Tl2CuAsO4 in P21 by mBJ -> computed widest gap near the Fermi level 1.836 eV, computed gap between filled and empty levels 1.836 eV
CsAlTe2 in C2, Te-site As (As_Te) (4-fold site), 1 in every 16 substituted by LDA -> computed widest gap near the Fermi level 1.820 eV, computed gap between filled and empty levels 0.261 eV
ordered Mg0.75Zn0.25O in Cm, Mg-site Li (Li_Mg) (site 1 of 3), 1 in every 12 substituted by DD-PBE0 -> computed widest gap near the Fermi level 4.104 eV, computed gap between filled and empty levels 1.208 eV, net spin moment of the cell 1 μB, largest spin moment on one atom 0.343 μB
Sc2S3 in Fddd by DD-PBE0 -> computed widest gap near the Fermi level 1.934 eV, computed gap between filled and empty levels 1.934 eV; vs experiment: band gap = 2.8 eV
kononovite (NaMgSO4F), neutral missing F atom (V_F), 32 atoms per supercell by r2SCAN -> computed widest gap near the Fermi level 3.941 eV, computed gap between filled and empty levels 1.372 eV
ZnIn2MnO6 in R3, Pb substituting for In (site 1 of 2), 1 in 8 by r2SCAN -> computed widest gap near the Fermi level 0.849 eV, computed gap between filled and empty levels 0.472 eV
Mg2Pb2SnS5 in R3m by LDA -> computed widest gap near the Fermi level 0.276 eV, computed gap between filled and empty levels 0.276 eV
KSe in P-62m by HSE06 -> computed widest gap near the Fermi level 1.698 eV, computed gap between filled and empty levels 1.698 eV
GeS2 in I-42d, Ge-site Cd (Cd_Ge), 1 in every 10 substituted by optB86b-vdW -> computed widest gap near the Fermi level 2.193 eV, computed gap between filled and empty levels 0.000 eV; vs experiment: undoped GeS2 (phase not stated): band gap = 3.4 eV
Al2SiO5 in Pnnm, Al-site As (As_Al) (5-fold site), 1 in every 16 substituted by DD-r2SCANH -> computed widest gap near the Fermi level 6.136 eV, computed gap between filled and empty levels 6.136 eV; vs experiment: undoped Al2SiO5 (andalusite, Pnnm): band gap = 9.2 eV (300 K, normal-incidence specular reflectance)
ordered Ga0.875Al0.125Se in P3m1, neutral missing Ga atom (V_Ga) (site 2 of 7), 48 atoms per supercell by r2SCAN+D3(BJ) -> computed widest gap near the Fermi level 0.528 eV, computed gap between filled and empty levels 0.000 eV
ordered CdS0.25Se0.75 in Pmm2 by HSE06 -> computed widest gap near the Fermi level 1.564 eV, computed gap between filled and empty levels 1.564 eV
Rb4IrO4 in I4/m, neutral missing O atom (V_O), 36 atoms per supercell by r2SCAN (remark: not the ground state; doubtful) -> computed widest gap near the Fermi level 0.609 eV, computed gap between filled and empty levels 0.000 eV
Ga3AlSe3S in P6_3mc, Al-site Ge (Ge_Al), 1 in every 6 substituted by PBEsol+D3(BJ) -> computed widest gap near the Fermi level 0.623 eV, computed gap between filled and empty levels 0.000 eV
ZnAs2 in I4122, neutral As vacancy, 24-atom cell by HSE06 -> computed widest gap near the Fermi level 1.153 eV, computed gap between filled and empty levels 0.000 eV; vs experiment: undoped ZnAs2 (P21/c): band gap = 0.9 eV (298 K)
Mg2GaPN4 in Pmn2_1 by HSE06 -> computed widest gap near the Fermi level 4.050 eV, computed gap between filled and empty levels 4.050 eV